crystal; space group; method; result
TcCl4F; P-1; r2SCAN+rVV10; "nearest-neighbour Tc–F distance 2.05 Å; nearest-neighbour Tc–Cl distance 2.21 Å"
Y3Pt4Ga2; C2/m; DFT-r2SCAN; (ρλ)_max (worst transport axis) 29.4 ×10⁻¹⁶ Ω m²
MnNi14Ir; Amm2; DFT-r2SCAN; "Mn magnetic moment 3.45 μB; Ir magnetic moment 0.48 μB"
LaY2Pd9; #166; DFT-r2SCAN; "intraband plasma frequency 2.96 eV; square root of the mean-square Fermi velocity 3.59 ×10⁵ m/s; figure of merit ρ0λ 22.2 ×10⁻¹⁶ Ω m²; plasma frequency along the direction where it is lowest 2.59 eV; largest principal plasma frequency 3.13 eV; resistivity–mean free path product along the best axis 20.5 ×10⁻¹⁶ Ω m²"